Calculated properties

## AlZn2AuLa4 (C2/m)
PET-OMAD-S (machine-learned potential) results
remark: doubtful: this method may have relaxed the cell to another structure than the given one
highest Γ-point phonon frequency of the simulation cell: 216.6 cm-1

## ZrMnAgS4 (Imma)
r2SCAN results
remark: not the ground state
magnetization M: 0.57 μB/atom

## Cu2ZnSiS3Te (Cm)
PET-OMAD-S+D3(BJ) (machine-learned potential) results
average volume per atom: 18.7 A^3/atom

## SnCd2Se4 (I-42m), Au incorporated on the Cd sublattice, 1 of 10 replaced
r2SCAN+D3(BJ) results
total spin magnetic moment of the cell: 1 μB
largest atomic spin magnetic moment: 0.221 μB

## Ta2Si (I4/mcm), W incorporated on the Si sublattice, 1 of 8 replaced
MS-B86bl results
electronic DOS in a window of about ±0.4 eV centered on the Fermi energy: 0.690 states/eV per atom

## SnNi5As2 (Immm), (0 0 1) surface plane, 5.6 Å thin film
MS-PBEl results
E_vac − EF: 4.98 eV

## Cd8S6TeSe (Pm)
evGW0@r2SCAN results
calculated E_gap: 1.19 eV

## V2AlC MAX phase (P63/mmc)
mBEEF results
electronic DOS in a window of about ±0.4 eV centered on the Fermi energy: 0.541 states/eV per atom

## ZrHf3SeTe7 (Cm), isolated sheet, 2 monolayers
r2SCAN+D3(BJ) results
avg. NN distance rNN: 2.825 Å
vertical height h between the lowest and highest atoms: 10.33 Å
average spacing between adjacent layers: 6.745 Å

## Bi3Te2S (P-3m1), Nb substituting for Bi (next to 3 S), 1 in 18
r2SCAN results
remark: doubtful: it includes the strain energy of another functional's geometry
substitutional energy: -0.42 eV

## AgScCa2Te4 (P2/m)
optB88-vdW results
ΔEf: -1.24 eV atom⁻¹

## beta-InSe, Be incorporated on the Se sublattice, 1 of 16 replaced
r2SCAN+D3(BJ) results
unit-cell parameter a: 4.023 Å
cell length c: 16.90 Å
⟨d⟩ from the doped site to its 3 NNs: 2.473 Å
volume change per atom: -0.696 %